crystal	symmetry	functional	volume [Å³/atom]
OSrTeZn	Pnma	DFT-r2SCAN	23.7